Computed values

## FePtSe$_4$ [No. 14]
DFT-r2SCAN results
remark: doubtful
volume per atom: 17.7 Å³/atom

## Bi$_3$La$_4$Te [No. 13], (100) biaxial strain, ε = +1%
DFT-HSE06 results
volume per atom: 36.1 Å³/atom